* ordered PbS₀.₆₂₅Se₀.₃₇₅ in C2/m, C2/m atomic arrangement with 46% mixed pairs: HSE06 calculated band gap 0.86 eV
* Pt₂K₂RbCsTe₄ in C2, +0.5% equibiaxial strain in (010): HSE06 calculated band gap 1.65 eV
* SnCa₂Ba in Cmcm: PBEsol elastic Debye temperature θD 183.3 K
* Rh₂LaO₆ in P3̄1m, -2.4% equibiaxial strain in (101̄0): r²SCAN lattice parameter c 5.014 Å, volumetric mass density 6.239 g/cm³, mean NN distance 2.004 Å, shortest center-to-vertex distance in the La coordination polyhedron 2.385 Å, longest La–X distance (X = first-shell neighbor) 2.418 Å, perpendicular strain ε⊥ along the (101̄0) normal 2.643 %
* HfWS₄ in P6̄m2: r2SCAN+D3(BJ) E_f -1.23 eV per atom
* Na4Cu2I5Cl in C2/m: AM05 calculated band gap 1.80 eV
* HgLi₂SiSe₄ in I4̄2m: MACE-MPA-0 (machine-learned potential) lowest optical phonon frequency at Γ (imaginary shown as negative) 41.02 cm^-1
* gamma-InSe, +2.4% equibiaxial strain in (101̄0): CAM-B3LYP calculated band gap 3.37 eV [measured: unstrained InSe (γ, R3m): band gap 1.29 eV]
* C3H5P3O8 in Cmc21: HSE06+D3(BJ) calculated band gap 6.78 eV
* ZrSi₂GeO₈ in Cm: rSCAN CBM effective mass 0.59 m_e
* Si₄CSn₂Ge in P1, Cm atomic arrangement with 33% mixed pairs: PBEsol DOS near EF (about ±0.4 eV) 0.268 states/eV per atom, energy relative to the Cm ordering with 100% unlike pairs -5.151 meV/atom
* NaB₆C in Amm2, +1% equibiaxial strain in (001): DD-r2SCANH calculated smallest direct gap 2.591 eV
* Hg₃Mg₂CaO₆ in C2/m: evGW0@PBEsol calculated band gap 3.54 eV
* Li4FeN2 in Immm: PBEsol E_f -0.32 eV per atom
* Ni₃Fe₇ in C2/m: PBEsol (remark: without LO-TO splitting) highest Γ-point phonon frequency 326 cm^-1
* Cu₃AgMo₂Nb₂ in P4mm: LDA (remark: doubtful: it includes the strain energy of another functional's geometry) E_f 0.27 eV per atom